1. Ti in P63/mmc, P trapped at a vacancy, vacancies in equilibrium, under 1 bar each of PH3 and H2, if no compound forms: RPBE on rescaled r2SCAN geometries (remark: not checked against measurements; beyond the dilute limit, so only a formal value) log10 of the solubility in P atoms per host atom (100 °C) 21.3, log10 of the solubility in P atoms per host atom (400 °C) 12.4, log10 of the solubility in P atoms per host atom (800 °C) 8.4
2. Al in Fm-3m, interstitial P, under 1 bar each of PH3 and H2, if no compound forms: r2SCAN (remark: not checked against measurements) log10 of the solubility in P atoms per host atom (100 °C) -33.2, log10 of the solubility in P atoms per host atom (400 °C) -17.6, log10 of the solubility in P atoms per host atom (800 °C) -10.3
3. cubic cobalt aluminide (CoAl) in Pm-3m, no. 221, P interstitial, in 1 bar PH3 + 1 bar H2, provided no compound precipitates: PBEsol on rescaled r2SCAN geometries (remark: not checked against measurements; run without spin, though r2SCAN would give the crystal moments; the small cell strains the interstitial, raising its energy) log10 of the solubility in P atoms per host atom (100 °C) -70.9, log10 of the solubility in P atoms per host atom (400 °C) -38.8, log10 of the solubility in P atoms per host atom (800 °C) -23.7
4. cubic zirconium mononitride (ZrN) in Fm-3m, no. 225, P interstitial, P on the N site with the host atom pushed off it, p(PH3) = p(H2) = 1 bar, assuming no compound formation: r2SCAN (remark: not checked against measurements) log10 of the solubility in P atoms per host atom (100 °C) -75.5, log10 of the solubility in P atoms per host atom (400 °C) -41.4, log10 of the solubility in P atoms per host atom (800 °C) -25.5